- defect chalcopyrite Ga2HgTe4 in #82: r2SCAN+rVV10 rms vibrational amplitude of mercury along a single axis at T = 0 K 0.043 Å, rms vibrational amplitude of gallium along a single axis at T = 0 K 0.047 Å, rms vibrational amplitude of tellurium along a single axis at T = 0 K 0.041 Å
- AlInO6Te in #163: r2SCAN rms vibrational amplitude of indium along a single axis at T = 0 K 0.032 Å, rms vibrational amplitude of aluminum along a single axis at T = 0 K 0.043 Å, rms vibrational amplitude of tellurium along a single axis at T = 0 K 0.027 Å, rms vibrational amplitude of oxygen along a single axis at T = 0 K 0.051 Å
- GaNi2Y2 in #71: r2SCAN rms vibrational amplitude of yttrium along a single axis at T = 0 K 0.041 Å, rms vibrational amplitude of nickel along a single axis at T = 0 K 0.048 Å, rms vibrational amplitude of gallium along a single axis at T = 0 K 0.043 Å
- CdCl8Ga2 in #12: r2SCAN+rVV10 rms vibrational amplitude of cadmium along a single axis at T = 0 K 0.052 Å, rms vibrational amplitude of gallium along a single axis at T = 0 K 0.052 Å, rms vibrational amplitude of chlorine along a single axis at T = 0 K 0.067 Å